## YSc₂Se₃ in P-3m1
r2SCAN results
DOS at EF: 0.558 per eV per atom

## ScNi₂B₂C in I4/mmm
r2SCAN results
DOS at EF: 0.542 per eV per atom

## NiCd₂ in Cmcm
r2SCAN results
DOS at EF: 0.387 per eV per atom

## ScTeS in C2/m
r2SCAN results
DOS at EF: 0.11 per eV per atom

## Au2Sn in P-3m1
r²SCAN+rVV10 results
DOS at EF: 0.33 per eV per atom

## In₃SnO₆ in R-3
r2SCAN results
DOS at EF: 0.087 per eV per atom